At the DFT (r2SCAN) level, B on Al's site next to interstitial N in wurtzite AlN (P63mc) (charge +3, Cs symmetry, local vibrational mode: the 3rd highest of 5, shared by the defect's N and B) (remark: the structure may be metastable in r2SCAN) shows a share of the mode's kinetic energy (on the defect's N) of 0.53, a share of the mode's kinetic energy (on an N 1.30 Å from the defect's N) of 0.19, a share of the mode's kinetic energy (on the defect's B) of 0.15, a share of the mode's kinetic energy (on an N 1.35 Å from the defect's N) of 0.09 and an angle of the motion from the c axis (for the defect's N) of 57 degrees. According to DFT (r2SCAN), Co at the Σ5 (310)[001] symmetric tilt grain boundary in fcc Ir (substituting for Ir, 4.28 solute atoms per nm²) (remark: the solute's site lies off the boundary plane) has a shortest Co-Ir distance of 2.39 Å, a Bader charge of the Co solute of 0.56 e, an expansion normal to the boundary, relative to the clean one of -0.17 Å and a magnetic moment of the Co solute of 1.96 μB. According to harmonic transition-state theory on r2SCAN+rVV10//rev-vdW-DF2, the reaction CH3CH2CH2CH2* → CH3CH2CHCH2* + H* on Rh(100) (remark: the same calculation in rev-vdW-DF2 missed its lab check on barriers) has a log10 of the forward rate constant in s⁻¹ (200 °C) of 12.5, a log10 of the forward rate constant in s⁻¹ (300 °C) of 12.6, a log10 of the forward rate constant in s⁻¹ (400 °C) of 12.6 and a log10 of the backward rate constant in s⁻¹ (300 °C, per site at unit coverages) of 6.8. According to HISS + one-dimensional multiphonon theory with HSE06 coupling, a vanadium dopant on a Hf site in zircon-type hafnium silicate (net spin 2 μB at charge -1 and 3 μB at charge -2) (remark: from an extrapolated curve; the repulsion is overstated; such values missed their lab check badly, and real capture can be far faster) has a direct multiphonon capture cross-section at 300 K (electron capture at charge -1) of 1.1e-22 cm². At the DFT (r2SCAN) level, Ar trapped at a vacancy of Al in titanium aluminum carbide (Ti2AlC) (P6_3/mmc, #194) (remark: not checked against measurements) shows a log10 of the vacancies per host atom needed to trap half of the Ar (100 °C) of -51.3, a log10 of the vacancies per host atom needed to trap half of the Ar (400 °C) of -29.0 and a log10 of the vacancies per host atom needed to trap half of the Ar (800 °C) of -18.7. According to rev-vdW-DF2, the reaction TaH3Cp2* → TaH3(Cp)* + (Cp)* on N-terminated ε-TaN(10-11) (remark: this method puts whole depositions too far uphill; an adsorbate's ring lies on the surface, and has nearly left its metal) has a reaction energy (each species adsorbed separately) of -2.09 eV. According to HISS, Zn_Hf near the a-HfO2/a-InGaZn4O7 interface (2.5 Å into the amorphous HfO2 from interface 1, at a site bonded to 7 O) (remark: one site in one model; a metastable level in HSE06; the same calculation in HSE06 missed its lab check) has a transition level above valence band of amorphous InGaZn4O7 (+1/0) of 1.79 eV, a transition level above valence band of amorphous InGaZn4O7 (0/-1) of 2.30 eV and a transition level above valence band of amorphous InGaZn4O7 (-1/-2) of 2.17 eV. According to DFT (r2SCAN), an O atom (bonded to 2 Ga and 1 Zn; 3.90 Å from the defect) at interstitial H (charge -1; as H on metal; nearest metals Zn at 1.7 Å, Zn at 1.7 Å, Zn at 2.8 Å, Zn at 3.1 Å and Ga at 3.2 Å) in amorphous Ga-Zn oxide (Ga:Zn = 1:1) (remark: such values missed their lab check; a learned potential made the glass; usually not the lowest form at this charge) has a quadrupole coupling C_Q of ¹⁷O of 3.95 MHz and a field-gradient asymmetry η of 0.55. At the r2SCAN+rVV10 on r2SCAN geometries level, an extra Ni atom in amorphous AlN (charge 0, mean over cells' lowest sites) (remark: not checked against measurements; a learned potential made the glass) shows a solution energy (against bulk Ni) of 1.01 eV and a solution energy (against a free Ni atom) of -3.83 eV. According to r2SCAN ΔSCF on r2SCAN+rVV10 geometries, a C atom (in C3H9Si; bonded to 3 H and Si; C-Si 1.86 Å; one of 2 alike) of the adsorbed product of the step SiMe3(NMe2) → SiMe3* + NMe2* on TiO2(110) (rutile, clean surface) (coverage 0.87 per nm²) (remark: not checked against measurements; the product may have lower forms) has a core-level C 1s binding-energy shift (relative to C bonded to 3 H and Si in gaseous SiMe3(NMe2)) of -0.16 eV. At the hybrid DFT (HSE06) level, the N–Al complex (N_O–Al_Hf) in ordered Hf0.5Zr0.5O2 (Pc, #7) (polar orthorhombic phase, Hf and Zr in alternate (001) planes, charge -1, spin 1/2, on the O site with 2 Hf and 1 Zr at a mean 2.11 Å, about C1 symmetry, nucleus: O with 2 Hf at 2.02 to 2.16 Å and 1 Zr at 2.16 Å, 2.69 Å from the atom with the most spin) (remark: this charge is never the stable one) shows an isotropic ¹⁷O hyperfine coupling a of -15.2 MHz, an axial ¹⁷O hyperfine coupling b (A∥ = a + 2b) of -7.21 MHz, a quadrupole coupling eQVzz/h of ¹⁷O of 1.57 MHz, a field-gradient asymmetry η of 0.55, a net spin on the atom (in its Voronoi cell) of 0.042 electrons and a net s spin on the atom (in its PAW sphere) of 0.002 electrons. According to RPBE on rescaled r2SCAN geometries, a free-standing 0.42 nm thick (10-11) film of Re (rhenium) (P6_3/mmc, #194) (4 atomic layers, both faces Re-terminated and cut 0.35 Å above the next layer, 300 K, current along [1-210]) (remark: not checked against measurements) has a ballistic conductance per width (Fermi level shifted by -0.2 eV) of 10.6 G₀/nm, a ballistic conductance per width (Fermi level shifted by -0.1 eV) of 9.06 G₀/nm, a ballistic conductance per width (Fermi level shifted by +0.1 eV) of 7.94 G₀/nm and a ballistic conductance per width (Fermi level shifted by +0.2 eV) of 9.56 G₀/nm. At the HSE06 on r2SCAN geometries level, an O atom (bonded to 1 In and 3 Ga; 3.73 Å from the defect) at an O vacancy (charge 0; the missing O was bonded to 3 In and 1 Ga; nearest metals Ga at 1.8 Å, In at 2.0 Å, In at 2.0 Å, In at 2.8 Å and In at 3.6 Å) in In-Ga-O in the amorphous phase (In:Ga at. ratio 1:2) (remark: such values missed their lab check; a learned potential made the glass) shows a quadrupole coupling C_Q of ¹⁷O of -2.26 MHz. At the HSE06 on r2SCAN+rVV10 geometries level, an α-In2Se3-type monolayer of Al2Se3 (relaxed from a polar start, fourfold metal below and sixfold above) (remark: not checked against measurements) shows a valence band maximum relative to the vacuum above (at 0.24 of the way from Γ to M) of -7.112 eV and a conduction band minimum relative to the vacuum above (at M) of -4.728 eV. At the BEEF-vdW on rescaled rev-vdW-DF2 geometries level, subsurface interstitial Si under the Al/Ru-terminated RuAl(110) surface (1.3 Si atoms/nm², most stable site 2.15 to 4.3 Å deep) (remark: the same calculation in rev-vdW-DF2 missed its lab check on pure metals; metastable, as a structure with a displaced host atom lies over 1 eV lower) shows an absorption energy (Si taken from solid Si, negative if exothermic) of 3.67 eV and an energy relative to Si on the surface of 4.65 eV. According to r2SCAN with semicore states, a Ga atom (bonded to 6 O at 1.92 to 2.04 Å) in amorphous In-Ga-Zn oxide (In:Ga:Zn = 1:4:1) (defect-free, quenched sample 4) (remark: such values missed their lab check; a learned potential made the glass) has a quadrupole coupling C_Q of ⁷¹Ga of 11.9 MHz.